We ran hybrid DFT (HSE06) on the calcium cadmium antimonide CaCd<sub>2</sub>Sb<sub>2</sub> (P-3m1) and found that its net spin moment is 0.00 Bohr magnetons per atom.
When Ag<sub>16</sub>Mg<sub>7</sub>Ga<sub>8</sub>SnF<sub>56</sub> (C2/m) is calculated with hybrid DFT (HSE06), the calculated E<sub>g</sub>^SOC is 2.68 eV.
When the (001) surface of Ba4BiS2 (Cmcm) is calculated with r2SCAN+rVV10, the E<sub>surf</sub> is 0.58 J/m2.
When the (11-22) surface of GaSnS3 (P-31m) is calculated with r2SCAN+rVV10 (remark: perhaps lowered by a distortion), the E<sub>surf</sub> is 0.27 J/m2.
We ran RPA on RPBE's orbitals, for r2SCAN's lowest face on B2 LaTl and found that its surface energy in the random phase approximation is 0.98 J/m2.
We ran vdW-DF-cx on the praseodymium lead oxide Pr<sub>2</sub>PbO (P4/nmm) and found that its mean atomic volume is 25.1 Å³/atom.
We ran r2SCAN+rVV10 on SrMo2O5(SeO3)2 (P-1) and found that its E<sub>form</sub> is -1.87 eV/atom.
We ran DFT (r2SCAN) on the sodium copper antimonide NaCu<sub>3</sub>Sb<sub>2</sub> (C2/m) and found that its mean atomic volume is 20.2 Å³/atom.